Calculated properties

1. free-standing (101) slab of tetragonal (P42/nmc) Hf0.5Zr0.5O2 with 6 cation layers, indexed on a 3.6 × 3.6 × 5.2 Å cell, Hf and Zr in alternate planes, bare, doped with 2 In for Hf and 1 O vacancy per 45 Å² cell, dopants in the outermost cation layer: r2SCAN+rVV10 (remark: this method missed its lab check; includes the doped film's leaving its phase; the doped film is only metastable with the dopants in the middle; includes a rearrangement of a face with the dopants in the middle) segregation energy of In from the film's middle, negative if favorable -0.852 eV per In
2. 6-cation-layer free-standing (10-10) slab of hexagonal wurtzite GaN (P63mc), 2×1 cell, bare, doped with 1 In for Ga per 33 Å² cell, dopants in the second cation layer: one-shot HSE06 on r2SCAN+rVV10 orbitals and geometries (remark: the same calculation in r2SCAN+rVV10 missed its lab check) segregation energy of In from the film's middle, negative if favorable -0.079 eV per In